Q: What does DFT-LDA give for BaInGeH [P3m1]?
A: The heat of formation is -0.55 eV atom⁻¹.

Task: estimate the HSE result for the zirconium titanium oxide ZrTi5O6 [P-62m].
Answer: near-Fermi-level density of states (DOS, window half-width ≈ 0.4 eV) 0.072 states/eV per atom, highest zone-center phonon frequency of the computed cell 604.7 cm⁻¹ and alloy formation enthalpy from the P-62m parent compounds TiO and ZrO 28.84 meV per atom

Q: What does MACE-MPA-0 (machine-learned potential) give for Ti2GaC [R3m]?
A: The G_Hill is 85.38 GPa, the E_Hill is 212.9 GPa, the elastic stiffness constant C11 is 262.0 GPa, the elastic stiffness constant C12 is 93.40 GPa, the elastic stiffness constant C13 is 76.04 GPa and the elastic stiffness constant C33 is 247.1 GPa.

Q: What does LAK give for the Ir-Cu-Al compound IrCu2Al [F-43m]?
A: The near-Fermi-level density of states (DOS, window half-width ≈ 0.2 eV) is 0.335 states/eV per atom and the mean carrier speed at the Fermi energy is 7.573 10⁵ m/s.

Q: What does DFT-LDA give for CsIF6 [R-3] (-1% (10-10) biaxial strain)?
A: The V/N is 16.2 A^3/atom.

Task: estimate the EAM (force field) result for the Ta-Pt-Ag compound Ta2PtAg3 [R-3m].
Answer: bulk modulus B 163 GPa

Q: What does HSE give for the tantalum molybdenum nitride TaMo2N [C2/m]?
A: The heat of formation is -0.40 eV atom⁻¹.

Q: What does GGA-PBEsol give for the niobium molybdenum germanide NbMoGe2 [P3m1]?
A: The theoretical density is 8.646 g/cc, the mean distance to the closest neighbouring atom is 2.618 Å, the cell length a is 3.092 Å, the c lattice constant is 15.50 Å and the mean distance between the germanium site and the 6 closest atoms is 2.635 Å.

Q: What does r²SCAN give for BaNi2P4 [Immm]?
A: The heat of formation is -0.76 eV atom⁻¹.

Q: What does PET-OMAD-S (machine-learned potential) give for the magnesium hafnium zirconium nitride Mg3Hf4Zr2N3 [P-1]?
A: The G_Hill is 60.56 GPa, the E_Hill is 151.5 GPa, the highest zone-center phonon frequency of the computed cell is 529.7 cm⁻¹, the VRH Poisson's ratio is 0.251, the polycrystalline P-wave velocity is 4.700 km/s and the transverse sound velocity vt of the polycrystalline aggregate is 2.710 km/s.

Task: estimate the r²SCAN result for ZrMo2O8 [Pmn21] (+1.6% biaxial strain in the (001) plane, other dimensions held).
Answer: static εr 11.9

Q: What does HSE12 give for AcSCl [F-43m] (-1% (111) biaxial strain)?
A: The calculated bandgap is 5.09 eV.

Q: What does PET-MAD-S 1.6 (machine-learned potential) give for IrPTe [P213]?
A: The bulk modulus B is 145 GPa.

Q: What does SCAN+rVV10 give for the aluminum niobium oxide AlNbO4 [I-4m2] (initial space group I-4m2)?
A: The V/N is 11.3 A^3/atom.

Q: What does HSE give for Be3Zn2SeTe4 [R3m]?
A: The V/N is 23.8 A^3/atom.

Q: What does GGA-PBEsol give for NaHSeO4 [I-4]?
A: The lowest zone-center optical phonon frequency (negative if imaginary) is -1111 cm⁻¹.